First-principles data

Compound & Space group & Functional & Volume [Å³ per atom] \\
\hline
FLiMo$_{2}$S$_{4}$ & P3m1, trigonal & r²SCAN+rVV10 & 16 \\